compound	symmetry	method	theoretical band gap [eV]	experiment
YWN<sub>2</sub>	#62	rev-vdW-DF2	0.00	-
tantalum digermanide (TaGe<sub>2</sub>)	#69	LAK	0.00	TaGe2 (phase not stated): band gap = 0 eV (metallic, no gap)